{"formula": "iPrOH adsorbed on amorphous SiO2 with 4.1 F per nm²", "case": "adsorbed without dissociation, 0.69/nm²", "xc": "RPBE-D3//r²SCAN+rVV10", "remark": "not checked against measurements; one small patch, and a learned potential made the glass; the surface is metastable, as it has a lower form", "adsorption energy (negative if bound) [eV]": -0.48}
{"formula": "N2 on a Si(100)-(2×1) slab whose dimers each hold one NH2 and one H, with all NH2 on the same side of the row", "case": "adsorbed without dissociation, 0.85/nm²", "xc": "RPBE-D3//r²SCAN+rVV10", "remark": "not checked against measurements", "adsorption energy (negative if bound) [eV]": -0.11}
{"formula": "SiF4 adsorbed on hydroxylated α-Al2O3(0001) with 15.3 × 10¹⁴ bridging OH per cm²", "case": "adsorbed without dissociation, 0.73/nm²", "xc": "HSE06-D3//r²SCAN+rVV10", "remark": "not checked against measurements; a bond of the surface opens", "adsorption energy (negative if bound) [eV]": -0.77}